First-principles data

When Ba3ScZr2O9 in P-3m1, no. 164 is calculated with HISS, the DOS within ~0.4 eV of EF is 0.444 states/eV per atom.

When Zr3MoRu2Si3 in Cm, no. 8 is calculated with HSE, the DOS within ~0.4 eV of EF is 0.245 states/eV per atom.

We ran AM05 on Zr2Mo3Si4 in P21/c, no. 14 and found that its DOS within ~0.4 eV of EF is 0.585 states/eV per atom.

We ran optB88-vdW on the point defect Va_In^× (10-fold site) in Sr2In3 in Fdd2, no. 43 (30-site supercell) and found that its DOS within ~0.4 eV of EF is 0.585 states/eV per atom.

When the point defect Va_Pt^× (site 1 of 3) in La2Pt4Al3Sn in P-4m2, no. 115 (30-site supercell) is calculated with HSE, the DOS within ~0.4 eV of EF is 0.426 states/eV per atom.

We ran r2SCAN+D3(BJ) on As substituting for S (site 3 of 8) in NbWS4 in R3m (1 in 24) and found that its DOS within ~0.4 eV of EF is 0.375 states/eV per atom.

We ran SG4 on TaTi2Si3 in P2/m, no. 10 and found that its DOS within ~0.4 eV of EF is 0.587 states/eV per atom.

When the point defect P_N in Ti4SnSiN2 in P-6m2, no. 187 (on 1 of 8 sublattice sites) is calculated with r²SCAN, the DOS within ~0.4 eV of EF is 0.587 states/eV per atom.

When the point defect O_C in TiTaC2 in I41/amd, no. 141 (on 1 of 16 sublattice sites) is calculated with HSE, the DOS within ~0.4 eV of EF is 0.214 states/eV per atom.

When the point defect Va_Ca^× (4-fold site) in Ca3Pd2 in P4/mbm, no. 127 (30-site supercell) is calculated with GGA-PBEsol, the DOS within ~0.4 eV of EF is 0.467 states/eV per atom.

When Mg2HfZr3In2 in Fmmm, no. 69 is calculated with MS0, the DOS within ~0.4 eV of EF is 0.784 states/eV per atom.

When PtAlO4 in Pmmm is calculated with r²SCAN, the DOS within ~0.4 eV of EF is 0.497 states/eV per atom.

We ran GGA-PBEsol on the point defect Ag_Pd (site 4 of 4) in Zr2Pd9Zn in P4/mmm, no. 123 (on 1 of 36 sublattice sites) and found that its DOS within ~0.4 eV of EF is 0.486 states/eV per atom.

When the point defect Zr_Hf (15-fold site) in Hf5Si3 in P63/mcm, no. 193 (10% Zr substitution) is calculated with BEEF-vdW, the DOS within ~0.4 eV of EF is 0.513 states/eV per atom.

We ran GGA-PBEsol on Pb substituting for Nb in Ta2NbN3 in P-6 (1 in 6) and found that its DOS within ~0.4 eV of EF is 0.188 states/eV per atom.

We ran GGA-PBEsol on Au substituting for Sc in ScTe in P63/mmc (1 in 16) and found that its DOS within ~0.4 eV of EF is 0.603 states/eV per atom.

We ran r2SCAN+rVV10 on Fe2P-type palladium silicide and found that its DOS within ~0.4 eV of EF is 0.207 states/eV per atom.

When the point defect O_N in LaIrSiN in P4/nmm, no. 129 (on 1 of 8 sublattice sites) is calculated with HSE, the DOS within ~0.4 eV of EF is 0.224 states/eV per atom.

When the point defect Mg_Ta in L12 TaCo3 (on 1 of 8 sublattice sites) is calculated with N12, the DOS within ~0.4 eV of EF is 1.228 states/eV per atom.

We ran r²SCAN on the point defect O_S (next to 2 Cu and 2 Ge) in copper germanium sulfide in Imm2, no. 44 (on 1 of 15 sublattice sites) and found that its DOS within ~0.4 eV of EF is 0.125 states/eV per atom.

When the point defect Ga_Sn (next to 2 Ag and 5 Au) in Au7AgIn6Sn2 in Pmm2, no. 25 (on 1 of 4 sublattice sites) is calculated with HSEsol, the DOS within ~0.4 eV of EF is 0.284 states/eV per atom.

We ran HSE on a neutral Ga vacancy (site 1 of 2) in La5Ga4Al in P4/mmm (40-atom cell) and found that its DOS within ~0.4 eV of EF is 0.480 states/eV per atom.

When the point defect Ca_i^× in Ba3Ca in Fm-3m, no. 225 (32-site supercell) is calculated with r²SCAN, the DOS within ~0.4 eV of EF is 1.420 states/eV per atom.

When the point defect Va_Si^× (site 2 of 7) in Si7C4Ge3 in P1, no. 1 (28-site supercell) is calculated with LDA, the DOS within ~0.4 eV of EF is 0.212 states/eV per atom.

We ran r²SCAN on VHf2Se2S4 in C2/m, no. 12 and found that its DOS within ~0.4 eV of EF is 0.349 states/eV per atom, its spin polarisation near the Fermi level is 73.57 % and its max. atomic spin moment ms is 1.281 Bohr magnetons.

We ran r²SCAN on Si8C7Ge in Pmm2, no. 25 and found that its DOS within ~0.4 eV of EF is 0.061 states/eV per atom.

When Sc4As3Te in P63/mmc is calculated with HSE, the DOS within ~0.4 eV of EF is 0.249 states/eV per atom, the Voigt–Reuss–Hill shear modulus is 57.60 GPa, the Hill-averaged Young's modulus is 141.5 GPa, the elastic stiffness coefficient c11 is 157.1 GPa, the elastic stiffness coefficient c12 is 48.89 GPa and the elastic stiffness coefficient c13 is 56.62 GPa.

When Hf2CuSi4 in Cmcm is calculated with GGA-PBEsol, the DOS within ~0.4 eV of EF is 0.258 states/eV per atom.

We ran r2SCAN+D3(BJ) on the point defect Cu_Ag^× (site 1 of 3) in AgCu2 in Cm, no. 8 (36-site supercell) and found that its DOS within ~0.4 eV of EF is 0.282 states/eV per atom.

When the point defect N_i^× in Mg3Y3PdCuGa in P3, no. 143 (27-site supercell) is calculated with TASK, the DOS within ~0.4 eV of EF is 0.574 states/eV per atom.

When PdAgTl2Cl6 in Fm-3m, no. 225 is calculated with HSE, the DOS within ~0.4 eV of EF is 0.234 states/eV per atom.

We ran r2SCAN+D3(BJ) on Sc substituting for Mo (site 1 of 2) in Mo2V2S7Se in P3m1 (1 in 6) and found that its DOS within ~0.4 eV of EF is 0.250 states/eV per atom, its spin polarisation near the Fermi level is -7.49 %, its net μ_spin per cell is 5.923 Bohr magnetons and its max. atomic spin moment ms is 1.105 Bohr magnetons.